formula; space group; theory; result
NaMoSbO5; P21/c; r²SCAN; "electrons per atom (filled shells, Mo 4d) 3.4; band centre from the valence band top (filled shells, Mo 4d) -4.15 eV; electrons per atom (filled shells, Sb 5s) 1.5; band centre from the valence band top (filled shells, Sb 5s) -5.45 eV; electrons per atom (filled shells, Sb 5p) 1.5; band centre from the valence band top (filled shells, Sb 5p) -3.22 eV"
Zr₄ZnSnC₂; P6̄m2; r²SCAN; volume 17.6 Å³ per atom
La₆P₃OS₂; C2/m; r2SCAN+rVV10; "interband ε2 (3 eV) 5.7; interband ε2 (5 eV) 7.1"
C3H6BiI2NS2; C2/c; r2SCAN+rVV10 shifted to the HSE06 gap; "onset of direct absorption at 1 per μm 3.44 eV; computed onset above band gap 0.06 eV; onset of direct absorption at 10 per μm 3.45 eV; direct absorption at 589 nm 0.00 per μm; efficiency of an ideal solar cell 0.5 μm thick by direct absorption 1.5 %"
LuBiO₃; C2/c; r²SCAN; "electrons per atom (filled shells, Bi 6p) 1.4; band centre from the valence band top (filled shells, Bi 6p) -3.05 eV; electrons per atom (filled shells, O 2p) 5.0; band centre from the valence band top (filled shells, O 2p) -1.99 eV"
Ti2CoIr2CuAl2; P-4m2; r²SCAN; "log moment slope with log volume 1.13; hydrostatic bulk modulus 200 GPa"
BaSrNi4Ge2; P-6m2; r²SCAN; "mean Bader basin volume (Ba) 28.2 Å³; mean Bader basin volume (Sr) 20.3 Å³; mean Bader basin volume (Ni) 16.6 Å³; mean Bader basin volume (Ge) 21.6 Å³"
Cs₄Ga₂S₅; P1̄; r2SCAN+rVV10; mean electron mass 1.10 electron masses